Computed values

DFT (r2SCAN) run on BaPt2Cu in R3m finished: interband ε2 at 3 eV = 7.3, interband ε2 at 5 eV = 5.7
r²SCAN+rVV10 run on La₈AsP₃Se₄ in R3̄m finished: interband ε2 at 3 eV = 4.9, interband ε2 at 5 eV = 7.9
r²SCAN+rVV10 run on SnBiSb in P3m1 finished: interband ε2 at 0.5 eV = 135, interband ε2 at 0.75 eV = 65, interband ε2 at 1 eV = 61, interband ε2 at 1.25 eV = 32, interband ε2 at 1.5 eV = 18, interband ε2 at 2 eV = 7.1
DFT (r2SCAN) run on NiCu₈Au₂ in C2/m finished: interband ε2 at 3 eV = 8.0, interband ε2 at 5 eV = 5.9
DFT (r2SCAN) run on ScZrNiSi₂ in C2/m finished: interband ε2 at 0.5 eV = 34, interband ε2 at 0.75 eV = 35, interband ε2 at 1 eV = 31, interband ε2 at 1.25 eV = 23, interband ε2 at 1.5 eV = 18, interband ε2 at 2 eV = 19
DFT (r2SCAN) run on Y₃RuIr₂ in P3̄m1 finished: interband ε2 at 0.5 eV = 42, interband ε2 at 0.75 eV = 56, interband ε2 at 1 eV = 40, interband ε2 at 1.25 eV = 23, interband ε2 at 1.5 eV = 15, interband ε2 at 2 eV = 8.5
DFT (r2SCAN) run on Na₂Li₅Sn₄ in R3̄m finished: interband ε2 at 0.5 eV = 12, interband ε2 at 0.75 eV = 15, interband ε2 at 1 eV = 20, interband ε2 at 1.25 eV = 12, interband ε2 at 1.5 eV = 10, interband ε2 at 2 eV = 12
DFT (r2SCAN) run on CaLaCu in Cmcm finished: interband ε2 at 0.5 eV = 64, interband ε2 at 0.75 eV = 43, interband ε2 at 1 eV = 36, interband ε2 at 1.25 eV = 30, interband ε2 at 1.5 eV = 17, interband ε2 at 2 eV = 8.9
DFT (r2SCAN) run on HfTiRhIr in F-43m finished: interband ε2 at 0.5 eV = 77, interband ε2 at 0.75 eV = 45, interband ε2 at 1 eV = 22, interband ε2 at 1.25 eV = 16, interband ε2 at 1.5 eV = 12, interband ε2 at 2 eV = 8.3
DFT (r2SCAN) run on Ni₃Pd₂In₈ in Cmmm finished: interband ε2 at 3 eV = 13, interband ε2 at 5 eV = 6.1
DFT (r2SCAN) run on PdGeSe in Pca21 finished: interband ε2 at 0.5 eV = 2.6, interband ε2 at 0.75 eV = 9.6, interband ε2 at 1 eV = 19, interband ε2 at 1.25 eV = 19, interband ε2 at 1.5 eV = 21, interband ε2 at 2 eV = 32
DFT (r2SCAN) run on MgZr₄Co₅ in P4/mmm finished: interband ε2 at 0.5 eV = 50, interband ε2 at 0.75 eV = 40, interband ε2 at 1 eV = 21, interband ε2 at 1.25 eV = 19, interband ε2 at 1.5 eV = 20, interband ε2 at 2 eV = 18